DFT results

F-43m SiGe(110) on P-3m1 Ag2BaS2(0001) by r2SCAN+rVV10 with HSE06 band edges => valence band offset (SiGe relative to Ag2BaS2) 1.14 eV, conduction band offset (SiGe relative to Ag2BaS2) 0.16 eV